Computed values

Task: estimate the RPBE on r2SCAN geometries result for Co incorporated on the N sublattice in tetragonal W2N (ditungsten nitride) [I4_1/amd, tetragonal] (remark: not checked against measurements; the host's order may not be its lowest).
Answer: solution energy (against bulk Co and N2) 3.25 eV

Task: estimate the optB86b-vdW on r2SCAN geometries result for Sb incorporated on the Si sublattice in cubic RuSi (ruthenium monosilicide) [Pm-3m, cubic] (remark: not checked against measurements).
Answer: solution energy (against bulk Sb and bulk Si) 2.78 eV

Q: What does RPBE on rescaled r2SCAN geometries give for the V_Si–C complex in hexagonal VSi2 (vanadium disilicide) [P6_222, hexagonal] (C next to 5 Si and 5 V, including the vacancy's formation, C taken from CH4 with release of H2, removed Si referred to the pure element) (remark: not checked against measurements)?
A: The solution energy (without zero-point energy) is 4.56 eV and the solution energy (with zero-point energy from r2SCAN) is 3.96 eV.

Q: What does optB86b-vdW on r2SCAN geometries give for Co incorporated on the Al sublattice in trigonal Al3Ni2 [P-3m1, trigonal] (the lowest of the inequivalent sites) (remark: not checked against measurements)?
A: The solution energy (against bulk Co and bulk Al) is 2.10 eV.

Q: What does optB86b-vdW on r2SCAN geometries give for Sn incorporated on the N sublattice in hexagonal TaN (tantalum nitride) [P-62m, hexagonal] (remark: not checked against measurements; may not be converged with the cell's size)?
A: The solution energy (against bulk Sn and N2) is 11.31 eV.

Task: estimate the PBEsol on r2SCAN geometries result for an Ni atom inserted into amorphous Hf2Si2O5N2 (charge +2, Fermi level at mid-gap, mean over cells' lowest sites) (remark: not checked against measurements; a learned potential made the glass).
Answer: solution energy (against bulk Ni) 2.18 eV and solution energy (against a free Ni atom) -3.28 eV

Task: estimate the PBEsol on r2SCAN geometries result for Ni incorporated on the B sublattice in hexagonal HfB2 (hafnium diboride) [P6/mmm, hexagonal] (remark: not checked against measurements; may not be converged with the cell's size).
Answer: solution energy (against bulk Ni and bulk B) 1.92 eV

Q: What does HSE06 on r2SCAN geometries give for an Mo atom inserted into amorphous GeSe (charge +4, Fermi level at mid-gap, mean over cells' lowest sites) (remark: not checked against measurements; a learned potential made the glass; charge or spin leaves the guest in some cells)?
A: The solution energy (against a free Mo atom) is -3.53 eV.